With DFT-LDA, we obtain for a 5-layer stack of GaS in AbbA BccB AbbA BccB AbbA stacking (sites lettered from the bottom, anions in capitals) (remark: not checked against measurements) a computed band gap of 1.56 eV.
With r²SCAN+rVV10, we obtain for ZrO2:La,Si (antipolar Pbca, La = 12.5% of cations, Si = 6.25% of cations, compensating V_O = 3.12% of O sites) (stress-free, one quasi-random Zr26La4Si2O62 cell) (remark: not checked against measurements) a computed band gap (counting any defect levels) of 4.10 eV.
With DFT-LDA, we obtain for polar o-HfO2 co-doped on the cation sublattice with La (6.25%) and Ta (6.25%) ((001) film at -2% biaxial strain, one quasi-random Hf28La2Ta2O64 cell) (remark: not checked against measurements) a computed band gap (counting any defect levels) of 3.64 eV.
Calculations on a perovskite SrTiO3/CaZrO3 (001) superlattice (1 and 1 cation planes in turn, stress-free, space group Pc) with DD-PBE0 on r²SCAN+rVV10 geometries (remark: not checked against measurements) yield a computed band gap of 4.64 eV.